DFT results

Task: estimate the HSE06 result for F7ScSn in Imma.
Answer: calculated direct band gap 7.63 eV

Q: What does r2SCAN give for FO4Sr2V in Pbca?
A: The calculated direct band gap is 4.15 eV.

Task: estimate the r2SCAN+U result for Hf2O5Ti in P-1.
Answer: calculated direct band gap 1.46 eV

Q: What does r2SCAN+U give for C2Li3MnO8 in P-1?
A: The calculated direct band gap is 1.44 eV.

Task: estimate the HSE06 result for MgW2N4 in R-3m.
Answer: calculated direct band gap 2.45 eV

Q: What does HSE06 give for STeZn2 in Cm?
A: The calculated direct band gap is 2.11 eV.

Task: estimate the HSE06 result for Fr4SnTe4 in P-43n.
Answer: calculated direct band gap 2.32 eV

Q: What does r2SCAN give for CaMgO2 in P4/mmm?
A: The calculated direct band gap is 1.90 eV.